First-principles data

crystal; space group; functional; remark; result; measured
titanium iron boride Ti3FeB5; Amm2, #38; r2SCAN; the magnetic order is undecided; magnetic moment per atom 0.14 μ_B/atom; -
PbB6O4N4; C2; r2SCAN; -; calculated bandgap energy 4.05 eV; -
Li3Sc2As3; R-3m; HSE06; -; calculated bandgap energy 0.00 eV; -
F10 Fr1 Sb3; C2/m, #12; r2SCAN+rVV10; -; ΔEf -2.55 eV per atom; -
intermetallic Hf2CoCuSn2; P3m1, #156; r2SCAN; -; ΔEf -0.36 eV per atom; -
copper iridium sulfide CuIrS2; Pnma, #62; HSE06; -; "calculated minimum direct band gap 1.83 eV; calculated band gap with SOC 1.47 eV"; -
alpha-lithium aluminum hexahydride; -; r2SCAN; -; "mass density 1.03 g cm⁻³; energy relative to the most stable decomposition products -31 meV atom⁻¹; atomisation energy per atom 2.57 eV per atom"; density = 1.02 g/cm³
lithium manganese aluminum arsenide LiMnAlAs2; P-4m2, #115; r2SCAN; -; "mass density 3.67 g cm⁻³; atomisation energy per atom 3.36 eV per atom"; -
Be2ScF7; Immm; r2SCAN; -; "mass density 1.70 g cm⁻³; energy relative to the most stable decomposition products 44 meV atom⁻¹; atomisation energy per atom 5.54 eV per atom"; -
alpha-cesium perrhenate; -; HSE06; -; calculated bandgap energy 5.70 eV; -
KB3O5 (potassium triborate); Cc, #9; HSE06; -; calculated minimum direct band gap 6.32 eV; -
F3 O3 P1 Th1; Pc, #7; HSE06; -; calculated minimum direct band gap 7.12 eV; -
Sb1 Sc3 Te3; Amm2, #38; r2SCAN; -; magnetic moment per atom 0.00 μ_B/atom; -
lithium beryllium nitride LiBeN; P2_1/c, #14; PBE; -; "mass density 2.06 g cm⁻³; energy relative to the most stable decomposition products 47 meV atom⁻¹; atomisation energy per atom 4.36 eV per atom"; -
lithium copper mercury bromide LiCuHgBr4; I-4, #82; HSE06; -; calculated minimum direct band gap 2.20 eV; -
lithium iron indium oxide Li3Fe2InO6; C2/m, #12; r2SCAN+U; -; "largest atomic magnetic moment 4.01 Bohr magnetons; spontaneous magnetization 0.00 T; energy of the lowest non-ferromagnetic order relative to the ferromagnetic state -3 meV per magnetic atom"; -